Calculated properties

| Compound | Space group | Case | Method | net magnetization [μB/atom] |
|---|---|---|---|---|
| VSe2 | P-3m1 | sheet, 2 layers | vdW-DF-cx | 0.14 |